Q: What does DFT (r2SCAN) give for NZr (space group Fm-3m, cubic) (relaxed [111] tensile loading at a fixed hydrostatic pressure of −2 GPa, stress and strain measured from equilibrium at that pressure)?
A: The enthalpy change ΔH at a tensile strain of 15% is 258.5 meV/atom and the enthalpy change ΔH at a tensile strain of 17.5% is 347.5 meV/atom.